r2SCAN+rVV10//rev-vdW-DF2 predicts that dissociation of adsorbed BHOC(CH3)(CHC(CH3)(O)) into adsorbed BOC(CH3)(CHC(CH3)(O)) and an adsorbed H atom on the (111) surface of Ni (remark: the same calculation in rev-vdW-DF2 missed its lab check) has an Ea from the adsorbed reactant of 0.30 eV.
optB88-vdW//rev-vdW-DF2 predicts that the dissociation of SiOC(CF3)(CHC(CF3)(O))* into hfac* and Si* on Rh(211) (hfac: hexafluoroacetylacetonate) (remark: the same calculation in rev-vdW-DF2 missed its lab check; the barrier may be too low, as DFT didn't follow the whole path) has an Ea from the adsorbed reactant of 1.16 eV.
r2SCAN+rVV10//rev-vdW-DF2 predicts that the surface reaction MoOI2(a) → MoOI(a) + I(a) on the Si termination of hexagonal MoSi2(10-11) (remark: the same calculation in rev-vdW-DF2 missed its lab check; the barrier may be too low, as DFT didn't follow the whole path) has an Ea from the adsorbed reactant of 0.62 eV.
r2SCAN+rVV10//rev-vdW-DF2 gives the elementary step CCHCHCHCCC* → CCHCHCHC* + C2* on NiAl(110) with mixed Al/Ni termination (remark: the same calculation in rev-vdW-DF2 missed its lab check) an Ea from the adsorbed reactant of 0.96 eV.
r2SCAN+rVV10//rev-vdW-DF2 predicts that the reaction HMe-amd* → Me-amd* + H* on Sc/Si-terminated ScSi(010) (axes c < a < b) (HMe-amd: N,N'-dimethylacetamidine, Me-amd: N,N'-dimethylacetamidinate) (remark: the same calculation in rev-vdW-DF2 missed its lab check; the program warned about an electronic state) has an Ea from the adsorbed reactant of 0.39 eV and a TS energy vs. gas-phase reactant of -1.34 eV.
rev-vdW-DF2 predicts that the ring-to-chain isomerization of adsorbed C6 on Al-terminated Al3Ti(110) (chain-C6: a chain of bare carbon atoms, ring-C6: a ring of bare carbon atoms) (remark: this method missed its lab check; the surface itself rearranges) has an Ea from the adsorbed reactant of 0.97 eV.
r2SCAN+rVV10//rev-vdW-DF2 gives the reaction TaHI4* → TaI4* + H* on Al-terminated Al3Ta(110) (remark: the same calculation in rev-vdW-DF2 missed its lab check) an Ea from the adsorbed reactant of 0.54 eV.
optB88-vdW//rev-vdW-DF2 gives the dissociation of adsorbed RuO4 into adsorbed RuO3 and O on CO-precovered Ru(0001) (7.9 CO per nm²) (slab area 1.02 × 10⁻¹⁴ cm² per cell) (remark: the same calculation in rev-vdW-DF2 missed its lab check on clean surfaces' barriers; a bond is so stretched that an adsorbate may be little more than its pieces; an adsorbed state may be short-lived; it may split as it lands; a ligand has nearly left the adsorbed molecule; the top lies below the separated reactants or products) an Ea from the adsorbed reactant of -0.11 eV.
optB88-vdW//rev-vdW-DF2 predicts that CH3CH2CH2CH3(ads) → CH3CH2CH2CH2(ads) + H(ads) on Al-terminated γ-TiAl(110) (remark: the same calculation in rev-vdW-DF2 missed its lab check) has an Ea from the adsorbed reactant of 1.60 eV and a TS energy vs. gas-phase reactant of 1.17 eV.
optB88-vdW//rev-vdW-DF2 predicts that the acetylacetonate-loss step Al(C5H7O2)Cl2* → AlCl2* + C5H7O2* on RhAl(110) (mixed Al/Rh termination) (acac: acetylacetonate) (remark: the same calculation in rev-vdW-DF2 missed its lab check; DFT didn't follow the whole path) has an Ea from the adsorbed reactant of 1.38 eV and a TS energy vs. gas-phase reactant of -0.27 eV.
optB88-vdW//rev-vdW-DF2 predicts that the surface dissociation step CH3NH* + * → CH3N* + H* on Hf/N-terminated HfN(100) (remark: the same calculation in rev-vdW-DF2 missed its lab check; the program warned about an electronic state) has an Ea from the adsorbed reactant of 1.57 eV.
r2SCAN+rVV10//rev-vdW-DF2 gives the reaction SiH3N(CH3)2* → SiH2N(CH3)2* + H* on Si-terminated TaSi2(10-12) (remark: the same calculation in rev-vdW-DF2 missed its lab check) an Ea from the adsorbed reactant of 0.10 eV and a TS energy vs. gas-phase reactant of -1.73 eV.
r2SCAN+rVV10//rev-vdW-DF2 gives the reaction Mo(PhEt)2* → Mo(cyclo[C(CHCH3)CHCHCHCHCH])(PhEt)* + H* on Mo(110) (PhEt: ethylbenzene) (remark: the same calculation in rev-vdW-DF2 missed its lab check) an Ea from the adsorbed reactant of 0.40 eV and a TS energy vs. gas-phase reactant of -2.12 eV.
optB88-vdW//rev-vdW-DF2 gives the formation of cyclo[CCHCHCHCH]* and H* from a chemisorbed Cp ligand on Ir(211) (remark: the same calculation in rev-vdW-DF2 missed its lab check) an Ea from the adsorbed reactant of 1.30 eV.
optB88-vdW//rev-vdW-DF2 predicts that the cleavage of adsorbed CCCCC into CCCC* and C* at the CsCl-type RuSi(110) surface terminated by Ru and Si atoms (remark: the same calculation in rev-vdW-DF2 missed its lab check) has an Ea from the adsorbed reactant of 1.82 eV.
RPBE//rev-vdW-DF2 gives the reaction Ni(CH3N(CH3)CH2CHN(CH3)CH3)Cl2* → NiCl2* + CH3N(CH3)CH2CHN(CH3)CH3* on Ni-terminated δ-Ni2Si(100) (axes b < a < c) (remark: the barrier may be far too high, as the path may not begin at the reactant's lowest pose) an Ea from the adsorbed reactant of 0.30 eV.